Simulation summary

r2SCAN predicts that TaNb2WMo4 in P2/m has a density of states within about 0.4 eV of the Fermi level of 0.551 states/eV per atom, a shear modulus (Hill average) of 96.32 GPa, a Young's modulus (Hill average) of 255.4 GPa, an energy of mixing from TaNb3Mo4 and TaW3Mo4 in the P2/m structure of -10.84 meV/atom, a Poisson's ratio (Hill average) of 0.326 and a longitudinal speed of sound in a polycrystal of 5.622 km/s.
optB88-vdW predicts that $\mathrm{Cu_{Au}}^{0}$ (site 3 of 3) in monoclinic Ca$_{6}$Au$_{5}$Cu in C2/m (36-atom simulation cell) has a density of states within about 0.4 eV of the Fermi level of 0.651 states/eV per atom.
PBEsol gives $\mathrm{Si_{Ge}}$ in tetragonal ScAlGe in I4/mmm (substitution level 1/10) a density of states within about 0.4 eV of the Fermi level of 0.408 states/eV per atom.
r2SCAN predicts that $\mathrm{Cu_{Co}}$ (site 3 of 3) in tetragonal WCo$_{3}$ in I4/mmm (substitution level 1/24) has a density of states within about 0.4 eV of the Fermi level of 0.636 states/eV per atom, a spin polarisation near the Fermi level of -17.11 %, a net spin moment of the cell of 11.33 μB and a largest spin moment on one atom of 1.251 μB.